Calculations on TiTaWRu in P4mm with DFT (r2SCAN) yield a formation energy from the elements of -0.37 eV/atom.
Calculations on ScNiIrAl intermetallic in F4̄3m, #216 with DFT (r2SCAN) yield a formation energy from the elements of -0.85 eV/atom.